DFT results

RPBE run on an N dangling bond (backed by three Ga) near the interface of SiO2 on the polar faces of Al0.25Ga0.75N, 1.0 Å into the Al0.25Ga0.75N from interface 2, the N face, (000-1), of Al0.25Ga0.75N against SiO2, total charge 0, reaction: N• + H2 → N-H + H (remark: one path at one site in one model; not checked against measurements) finished: initial-state energy on the reaction path, measured from the bare neutral dangling bond and isolated H2 = 1.08 eV, E_TS relative to neutral DB + H2(g) = 1.36 eV, final-state energy, E_FS, with the bare neutral dangling bond and H2 in the gas phase as the energy zero = 0.67 eV, total-energy change from separated reactants to separated products = 0.24 eV
r²SCAN run on three-coordinated Si defect (2 × Si, 1 × O neighbors) near the interface of Si(001) with a SiO2/Hf0.5Zr0.5O2 stack, SiO2 next to the Si, 0.6 Å into the Si from interface 1, the upper (001) face of Si against SiO2, total charge 0, reaction: Si• + H2 → Si-H + H (remark: one path at one site in one model; the released atom ends up bonded, not free; the same calculation in HSE06 missed its lab check) finished: initial-state energy on the reaction path, measured from the bare neutral dangling bond and isolated H2 = 0.09 eV, E_TS relative to neutral DB + H2(g) = 0.92 eV, final-state energy, E_FS, with the bare neutral dangling bond and H2 in the gas phase as the energy zero = 0.22 eV, total-energy change from separated reactants to separated products = 1.12 eV
HSE06 run on dangling bond of O3≡Si• type near the SiO2/Si0.75Ge0.25(001) interface (Si0.75Ge0.25 strained to Si), 3.6 Å into the amorphous SiO2 from interface 2, total charge 0, reaction: Si• + H2 → Si-H + H (remark: one path at one site in one model; this method missed its lab check) finished: initial-state energy on the reaction path, measured from the bare neutral dangling bond and isolated H2 = 0.01 eV, E_TS relative to neutral DB + H2(g) = 0.48 eV, total-energy change from separated reactants to separated products = 0.30 eV
HISS run on N DB with three Ga back bonds near the SiO2/(1-100) GaN interface, 0.7 Å into the GaN from interface 2, total charge 0, reaction: N• + H2 → N-H + H (remark: one path at one site in one model; not checked against measurements) finished: initial-state energy on the reaction path, measured from the bare neutral dangling bond and isolated H2 = -0.01 eV, E_TS relative to neutral DB + H2(g) = 0.28 eV, final-state energy, E_FS, with the bare neutral dangling bond and H2 in the gas phase as the energy zero = -0.48 eV, total-energy change from separated reactants to separated products = -0.48 eV
r²SCAN run on Si dangling bond back-bonded to two Si atoms and one O atom near the interface of the HfO2/nitrided SiO2/Si(001) stack, 0.4 Å into the Si from interface 1, the upper (001) face of Si against SiO2, total charge 0, reaction: Si• + H2 → Si-H + H (remark: one path at one site in one model; the released atom ends up bonded, not free; the same calculation in HSE06 missed its lab check) finished: initial-state energy on the reaction path, measured from the bare neutral dangling bond and isolated H2 = 0.06 eV, E_TS relative to neutral DB + H2(g) = 0.90 eV, total-energy change from separated reactants to separated products = 1.02 eV
HSE06 run on a Si dangling bond (backed by two Si and one O) near the interface of SiO2 on Si(001) (model 3), 0.7 Å into the Si from interface 2, total charge 0, reaction: Si• + H2 → Si-H + H (remark: one path at one site in one model; the released atom ends up bonded, not free; this method missed its lab check) finished: initial-state energy on the reaction path, measured from the bare neutral dangling bond and isolated H2 = 0.59 eV, E_TS relative to neutral DB + H2(g) = 1.07 eV, final-state energy, E_FS, with the bare neutral dangling bond and H2 in the gas phase as the energy zero = 0.58 eV, total-energy change from separated reactants to separated products = 1.20 eV
RPBE run on silicon dangling bond back-bonded to three carbon atoms near the interface of SiO2 with the (1-100) face of 4H-SiC, 0.2 Å into the 4H-SiC from interface 1, total charge 0, reaction: Si• + H2 → Si-H + H (remark: one path at one site in one model; the same calculation in HSE06 missed its lab check) finished: initial-state energy on the reaction path, measured from the bare neutral dangling bond and isolated H2 = 0.14 eV, total-energy change from separated reactants to separated products = 0.91 eV
r²SCAN run on an N dangling bond (backed by two Ga and one Al) near the interface of Si3N4 on the polar faces of Al0.25Ga0.75N, 1.0 Å into the Al0.25Ga0.75N from interface 2, the N face, (000-1), of Al0.25Ga0.75N against Si3N4, total charge 0, reaction: N• + H2 → N-H + H (remark: one path at one site in one model; the bonds that change differ from those named; the released atom ends up bonded, not free; an end point may not be fully relaxed; the path dips below its start; not checked against measurements) finished: initial-state energy on the reaction path, measured from the bare neutral dangling bond and isolated H2 = 0.50 eV
HSE06 run on Ge DB with Ge_2O backbonding near the GeO2/Ge(001) interface, 0.9 Å into the Ge from interface 1, total charge 0, reaction: Ge• + H2 → Ge-H + H (remark: one path at one site in one model; the released atom ends up bonded, not free; not checked against measurements) finished: initial-state energy on the reaction path, measured from the bare neutral dangling bond and isolated H2 = 0.44 eV, E_TS relative to neutral DB + H2(g) = 1.76 eV, total-energy change from separated reactants to separated products = 1.58 eV
r²SCAN run on Ge dangling bond with two Ge and one Si back-bond near the SiO2/Si0.25Ge0.75(001) interface, the Si0.25Ge0.75 relaxed, 0.5 Å into the Si0.25Ge0.75 from interface 2, total charge 0, reaction: Ge• + H2 → Ge-H + H (remark: one path at one site in one model; the released atom ends up bonded, not free; the same calculation in HSE06 missed its lab check) finished: initial-state energy on the reaction path, measured from the bare neutral dangling bond and isolated H2 = -0.02 eV, total-energy change from separated reactants to separated products = 1.47 eV
LC-ωPBE run on Si-centred dangling bond with mixed Si₂Ge back-bonding in HfO2/SiO2/Si0.5Ge0.5(001) strained to Si, 0.5 Å into the Si0.5Ge0.5 from interface 1, the upper (001) face of Si0.5Ge0.5 against SiO2, total charge 0, reaction: Si• + H2 → Si-H + H (remark: one path at one site in one model; the bonds that change differ from those named; the released atom ends up bonded, not free; the same calculation in HSE06 missed its lab check) finished: initial-state energy on the reaction path, measured from the bare neutral dangling bond and isolated H2 = -0.19 eV, E_TS relative to neutral DB + H2(g) = 1.31 eV, final-state energy, E_FS, with the bare neutral dangling bond and H2 in the gas phase as the energy zero = -0.01 eV, total-energy change from separated reactants to separated products = 0.93 eV
r²SCAN+rVV10 run on (001) silicon with a Si4O5N2 overlayer, Si dangling bond (backed by three Si, a centre of the Pb family) near the interface, 0.9 Å into the Si from interface 1, total charge 0, reaction: Si• + H2 → Si-H + H (remark: one path at one site in one model; the released atom ends up bonded, not free; the reactants have a lower arrangement; the same calculation in HSE06 missed its lab check) finished: initial-state energy on the reaction path, measured from the bare neutral dangling bond and isolated H2 = 0.61 eV